Simulation summary

chalcopyrite CdSiAs2 [I-42d], at 1 GPa by MACE-MPA-0 (machine-learned potential) -> atomic volume 24.4 A^3/atom
Lu3PdNi2 [P4/mmm], +2% biaxial strain in the (100) plane by MACE-MPA-0 (machine-learned potential) -> atomic volume 19.4 A^3/atom
C5H8Te3 [#15] by r2SCAN+D3(BJ) -> atomic volume 15.1 A^3/atom
YRu2GeP [#107] by HISS -> atomic volume 16.2 A^3/atom